| Crystal | Symmetry | Case | Functional | Remark | r2SCAN activation energy for O2 dissociation from the gas phase [eV] | r2SCAN transition-state energy for O2 dissociation [eV] | r2SCAN dissociative adsorption energy of O2 (adjacent fragments) [eV] |
|---|---|---|---|---|---|---|---|
| Co3Ni3Pt8 | C2/m | (001) surface | r²SCAN | on (001), next to Pt | 0.89 | 0.89 | 0.74 |